First-principles data

Li2AgAl (F-43m), r2SCAN structure; LAK + Boltzmann transport with a constant mean free path (remark: not checked against measurements); transverse orbital magnetoresistance Δρ/ρ (averaged over three axes, with field times mean free path at 100 T nm) 0.48 %; transverse orbital magnetoresistance Δρ/ρ (averaged over three axes, with field times mean free path at 1000 T nm) 17 %; longitudinal orbital magnetoresistance Δρ/ρ (averaged over three axes, with field times mean free path at 100 T nm) 0.23 %; longitudinal orbital magnetoresistance Δρ/ρ (averaged over three axes, with field times mean free path at 1000 T nm) 8.4 %
gas-phase bond fission of HCN yielding CH + N, parent molecule: hydrogen cyanide; r2SCAN-D4//ωB97X-D3(BJ) (remark: not checked against measurements); bond dissociation energy at 0 K 9.55 eV
bare amorphous HfO₂ surface, reaction MoO2Cl2 → MoO2Cl* + Cl*, simulation cell cross-section 1.19 nm²; ωB97M-V//r2SCAN+rVV10 (remark: not checked against measurements; one patch of a glass that a learned potential made; the path is probably at a poor site); reaction energy (from the separated reactants to the adsorbed products) -2.92 eV
zinc-blende GaAs (F4̄3m), vacancy–vacancy complex (Va_As–Va_Ga), in the q = -2 charge state; DFT (r2SCAN) (remark: such values missed their lab check; one k-point can split like atoms by about 0.3 eV); initial-state As 3d binding-energy shift from the perfect crystal (mean over 3 atoms 2.8 Å from the defect's centre) -1.17 eV; initial-state As 3d binding-energy shift from the perfect crystal (mean over 2 atoms 3.9 Å from the defect's centre) -0.36 eV
gas-phase formation of SH⁻ from Al(SH)⁻ by loss of atomic Al; ωB97M-V//ωB97X-D3(BJ) (remark: not checked against measurements; more diffuse functions might bind the anion more); dissociation energy at 0 K 1.87 eV
C2H6 adsorbed on Al/Co-terminated CoAl(110); r2SCAN+rVV10//rev-vdW-DF2 (remark: the same calculation in rev-vdW-DF2 missed its lab check; the slab's lower magnetic state isn't used); adsorption energy (negative if bound) -0.25 eV; formation energy (against CH4(g) and H2(g)) 0.55 eV
reaction of adsorbed NH₃ with adsorbed F to produce adsorbed NH₂ and HF on the Mo/N-terminated (001) surface of β-Mo₂N; r2SCAN+rVV10//rev-vdW-DF2 (remark: the same calculation in rev-vdW-DF2 missed its lab check; the program warned about an electronic state; a lower minimum lies just before the saddle); activation barrier from the separately adsorbed reactants 1.29 eV
gas-phase dissociation CuF(vtms) → Cu(vtms) + F, vtms: vinyltrimethylsilane; ωB97M-V//ωB97X-D3(BJ) (remark: not checked against measurements); bond dissociation energy at 0 K 5.74 eV